DFT results

The (11-20) facet of layered LiCoO2 [R-3m] (slab thickness = 8.5 Å) was studied in PBE, where its mean distance to the nearest neighbour equals 1.913 Å, its distance between the film's outermost nuclei equals 6.975 Å and its shortest distance between two atoms equals 1.869 Å.
The (110) facet of NaCl-type SrTe (slab thickness = 9.4 Å) was studied in PBEsol, where its mean distance to the nearest neighbour equals 3.208 Å, its distance between the film's outermost nuclei equals 7.180 Å and its shortest distance between two atoms equals 3.179 Å.
Within PBEsol, the (001) facet of NaCl-type BaSe (slab thickness = 6.6 Å) is found to have a mean distance to the nearest neighbour of 3.172 Å, a distance between the film's outermost nuclei of 3.193 Å and a shortest distance between two atoms of 3.172 Å.
Within PBEsol, the (11-20) facet of ordered ZnS0.6Se0.4 [R3m] (slab thickness = 7.7 Å) is found to have a mean distance to the nearest neighbour of 2.302 Å, a distance between the film's outermost nuclei of 6.507 Å and a shortest distance between two atoms of 2.237 Å.
Within PBEsol, the (010) facet of CaMgSi [Pnma] (slab thickness = 11.0 Å) is found to have a mean distance to the nearest neighbour of 2.784 Å, a distance between the film's outermost nuclei of 9.154 Å and a shortest distance between two atoms of 2.627 Å.
The (101) surface of Rh2Cu [I4/mcm] (9.1 Å film) was studied in PBE, where its mean distance to the nearest neighbour equals 2.486 Å, its distance between the film's outermost nuclei equals 8.335 Å and its shortest distance between two atoms equals 2.401 Å.
Within PBE, the (100) surface of ZrFePdSi2 [I-4m2] (7.7 Å film) (remark: doubtful) is found to have a mean distance to the nearest neighbour of 2.403 Å, a distance between the film's outermost nuclei of 6.314 Å and a shortest distance between two atoms of 2.245 Å.
The (010) surface of Co4HfZrSi4 [C2/m] (3.7 Å film) was studied in r2SCAN, where its mean distance to the nearest neighbour equals 2.299 Å, its distance between the film's outermost nuclei equals 2.458 Å and its shortest distance between two atoms equals 2.201 Å.
The (110) facet of L10 NiPd [P4/mmm] (slab thickness = 5.8 Å) was studied in PBE, where its mean distance to the nearest neighbour equals 2.576 Å, its distance between the film's outermost nuclei equals 3.891 Å and its shortest distance between two atoms equals 2.525 Å.
Within rev-vdW-DF2, a free-standing 2D crystal of Sb2Se2Te [R3m] (number of layers: 1) is found to have a mean distance to the nearest neighbour of 2.922 Å, a height between the outermost atoms of 7.020 Å and a lattice constant a of 4.116 Å.
The (010) surface of BiSeI [Pnma] (4.2 Å film) was studied in PBE, where its mean distance to the nearest neighbour equals 2.750 Å, its distance between the film's outermost nuclei equals 3.010 Å and its shortest distance between two atoms equals 2.653 Å.
Within LDA, a slab model of the (111) surface of Au (thickness ~12 Å, Pt replacing the outermost Au atoms) is found to have a mean distance to the nearest neighbour of 2.808 Å, a height between the outermost atoms of 9.137 Å and a distance from a replaced site to the nearest atom of the rest of the film of 2.799 Å.
The (001) facet of SrZnO2 [Pnma] (slab thickness = 5.6 Å) was studied in PBEsol, where its mean distance to the nearest neighbour equals 2.004 Å, its distance between the film's outermost nuclei equals 4.511 Å and its shortest distance between two atoms equals 1.862 Å.
The (110) facet of NbP [I4_1md] (slab thickness = 7.0 Å) was studied in PBEsol, where its mean distance to the nearest neighbour equals 2.448 Å, its distance between the film's outermost nuclei equals 5.968 Å and its shortest distance between two atoms equals 2.376 Å.
Within rVV10, a sheet of SnCuO2 [P4mm] (4 layers) is found to have a mean distance to the nearest neighbour of 2.044 Å, a height between the outermost atoms of 14.62 Å and a mean spacing of the layers of 4.351 Å.
The (100) surface of C54 TiGe2 [Fddd] (7.5 Å film) was studied in PBEsol, where its mean distance to the nearest neighbour equals 2.548 Å, its distance between the film's outermost nuclei equals 6.287 Å and its shortest distance between two atoms equals 2.531 Å.
Within LDA, the (11-20) facet of ordered Ga0.25Al0.75P0.75As0.25 [R3m] (slab thickness = 3.9 Å) is found to have a mean distance to the nearest neighbour of 2.294 Å, a distance between the film's outermost nuclei of 2.598 Å and a shortest distance between two atoms of 2.264 Å.
Within PBE, the (100) facet of VTiGe2 [Immm] (slab thickness = 5.3 Å) is found to have a mean distance to the nearest neighbour of 2.593 Å, a distance between the film's outermost nuclei of 3.814 Å and a shortest distance between two atoms of 2.488 Å.
Within PBE, the (100) surface of GeSc2Te4 [I-4m2] (8.9 Å film) is found to have a mean distance to the nearest neighbour of 2.812 Å, a distance between the film's outermost nuclei of 6.943 Å and a shortest distance between two atoms of 2.713 Å.
The (110) facet of RuPdZnPb [P4mm] (slab thickness = 6.8 Å) was studied in PBEsol, where its mean distance to the nearest neighbour equals 2.618 Å, its distance between the film's outermost nuclei equals 5.256 Å and its shortest distance between two atoms equals 2.545 Å.
The (100) surface of Ag2InGaSe4 [I-4] (12.0 Å film) was studied in r2SCAN, where its mean distance to the nearest neighbour equals 2.458 Å, its distance between the film's outermost nuclei equals 12.55 Å and its shortest distance between two atoms equals 2.273 Å.
The (11-20) facet of NiCuIn [P3m1] (slab thickness = 8.7 Å) was studied in PBE, where its mean distance to the nearest neighbour equals 2.564 Å, its distance between the film's outermost nuclei equals 7.432 Å and its shortest distance between two atoms equals 2.483 Å.
The (111) facet of gamma′-Ni3Ga (slab thickness = 8.1 Å) was studied in PBEsol, where its mean distance to the nearest neighbour equals 2.453 Å, its distance between the film's outermost nuclei equals 6.293 Å and its shortest distance between two atoms equals 2.442 Å.
A slab model of the (11-20) surface of ZrB2 (thickness ~8 Å, Hf replacing the outermost Zr atoms) was studied in PBEsol, where its mean distance to the nearest neighbour equals 2.006 Å, its height between the outermost atoms equals 6.380 Å and its distance from a replaced site to the nearest atom of the rest of the film equals 2.531 Å.